Simulation summary

Al2 Lu5 Ru4 Sc1 in I4/mmm
functional: PET-OMAD-S (machine-learned potential)
formation energy: -0.5 eV atom⁻¹

(010)-oriented Cu3 F2 O2 surface in P21/c, film 6.0 angstroms in thickness
functional: DFT (PBEsol)
remark: doubtful
E_surf: 0.7 J m⁻²

(101)-oriented Br6 Se1 Tl2 surface in I4/m, film 17.7 angstroms in thickness
functional: DFT (PBEsol)
calculated band-gap energy: 1.7 eV

Ba2OHI in C2/m, (100) surface, 18.2 Å film
functional: DFT (LDA)
valence band maximum below the vacuum level: 4.8 eV

Ge2 La3 Ni3 in Cmcm
functional: DFT (PBEsol)
formation energy: -0.6 eV atom⁻¹

Au2 Ca1 Si2, (100) slab, about 11 Å thick, with silver in place of the outermost gold
functional: DFT (LDA)
near-Fermi-level density of states (DOS, window half-width ≈ 0.2 eV): 0.401 states/eV per atom

Ca4 Ir2 N4 Pd1 Pt1 in Fmmm
functional: DFT (r2SCAN)
average volume per atom: 17 Å³ per atom

Ca2SnTe3 in P-3m1, (10-10) surface, 11.6 Å film
functional: MS1
valence band maximum below the vacuum level: 3.7 eV